Calculated properties

| formula | symmetry | system | method | remark | result |
|---|---|---|---|---|---|
| ordered VSe0.5S0.5 | C2/m, #12 | uniaxial [010] strain of -2.25%, laterally clamped | PBEsol | - | ⟨dNN⟩ 2.347 Å; smallest first-neighbour distance of vanadium 2.274 Å; distance from V to its farthest first-shell neighbor 2.743 Å |
| SnTiCd2O6 | R3, #146 | biaxially strained by +2% in the (0001) plane, cell otherwise fixed | PBEsol | - | ⟨dNN⟩ 2.049 Å; smallest first-neighbour distance of titanium 1.926 Å; distance from Ti to its farthest first-shell neighbor 2.096 Å |
| CoNiSi2 | Pmm2 | -1.5% uniaxial strain along [001], other dimensions held | PBEsol | - | ⟨dNN⟩ 2.311 Å; smallest first-neighbour distance of cobalt 2.306 Å; distance from Co to its farthest first-shell neighbor 2.866 Å |
| half-Heusler PtYSb | - | biaxially strained by +2% in the (001) plane, cell otherwise fixed | PBEsol | - | ⟨dNN⟩ 2.865 Å; smallest first-neighbour distance of antimony 2.865 Å; distance from Sb to its farthest first-shell neighbor 2.865 Å |
| Nb3AsP2 | Cm, #8 | biaxially strained by +2% in the (010) plane, cell otherwise fixed | r2SCAN | - | ⟨dNN⟩ 2.582 Å; smallest first-neighbour distance of phosphorus 2.554 Å; distance from P to its farthest first-shell neighbor 2.604 Å |
| InBNAs | R3m, #160 | fixed InBNP cell | PBEsol | - | ⟨dNN⟩ 1.801 Å; ⟨dNN⟩ (As site, 3-fold coordination) 2.076 Å |
| Cu2Ba4O3Se3 | Cm, #8 | fixed Ba4Cu2O3S3 cell | PBE | - | ⟨dNN⟩ 2.346 Å; average distance from the Se site to the atoms in its nearest-neighbour shell 2.407 Å |
| MgCuO2 | P4/mmm, #123 | fixed CuMnO2 cell | PBE | - | ⟨dNN⟩ 2.055 Å; ⟨dNN⟩ (Mg site, 4-fold coordination) 2.055 Å |
| Al2CS | R3m, #160 | biaxially strained by -3% in the (0001) plane, cell otherwise fixed | PBE | - | ⟨dNN⟩ 2.015 Å; smallest first-neighbour distance of carbon 1.899 Å; distance from C to its farthest first-shell neighbor 1.972 Å |
| MoVN2 | P-6m2, #187 | uniaxial [11-20] strain of +1.5%, laterally clamped | PBE | - | ⟨dNN⟩ 2.116 Å; smallest first-neighbour distance of nitrogen 2.102 Å; distance from N to its farthest first-shell neighbor 2.169 Å |
| LaBi2 | Cmce | +2% biaxial strain in the (010) plane, other dimensions held | PBEsol | - | ⟨dNN⟩ 3.198 Å; smallest first-neighbour distance of lanthanum 3.275 Å; distance from La to its farthest first-shell neighbor 3.567 Å |
| CrZr2Si6 | C222, #21 | biaxially strained by -3.6% in the (100) plane, cell otherwise fixed | PBE | - | ⟨dNN⟩ 2.482 Å; smallest first-neighbour distance of zirconium 2.571 Å; distance from Zr to its farthest first-shell neighbor 3.220 Å |
| Hf2CN | R-3m | +1% biaxial strain in the (0001) plane, other dimensions held | PBEsol | - | ⟨dNN⟩ 2.286 Å; smallest first-neighbour distance of carbon 2.282 Å; distance from C to its farthest first-shell neighbor 2.282 Å |
| MnTiSr2O6 | Fm-3m, #225 | biaxially strained by -1.2% in the (001) plane | LDA | doubtful: the cell may not be fully relaxed | ⟨dNN⟩ 2.020 Å; smallest first-neighbour distance of titanium 1.906 Å; distance from Ti to its farthest first-shell neighbor 1.948 Å; strain component in the direction normal to (001) 0.807 % |
| MgAl4GeN6 | Cm | on the lattice of MgAl4ZrN6 | PBEsol | - | ⟨dNN⟩ 1.906 Å; ⟨dNN⟩ (Ge site, 4-fold coordination) 1.915 Å |
| PdZnO2 | Pmna, #53 | biaxially strained by +2% in the (010) plane, cell otherwise fixed | PBE | - | ⟨dNN⟩ 2.061 Å; smallest first-neighbour distance of zinc 2.074 Å; distance from Zn to its farthest first-shell neighbor 2.074 Å |